{"compound": "monoclinic Ti2Mn3Al intermetallic", "space_group": "C2/m", "system": "(010) surface", "method": "r²SCAN", "surface energy σ [J/m2]": 1.82}
{"compound": "V2P", "space_group": "Amm2", "system": "(031) surface", "method": "r²SCAN", "surface energy σ [J/m2]": 2.15}